Sr₆Mg₃ZnCu₂ (Cmmm) / PET-MAD-S 1.6 (machine-learned potential) / incompressibility 26 GPa
NaCuHgGeSSe₃ (P1) / SevenNet-0 (machine-learned potential) / incompressibility 36 GPa
Sc₂AsPO₆ (R3m) / LDA / incompressibility 100 GPa
Mg₂CdZnO₄ (R-3m) / PET-OMat-S (machine-learned potential) / incompressibility 146 GPa
In₄SbAs₃ (Pm-3m) / r2SCAN / incompressibility 67 GPa
Zn₂Ge₂P₃Sb (C2) / PET-OMat-S+D3(BJ) (machine-learned potential) / incompressibility 71 GPa
NiAu2Zn (I-4m2) / PBEsol / incompressibility 172 GPa
In4GaNSb4 (R3m) / PBEsol / incompressibility 48 GPa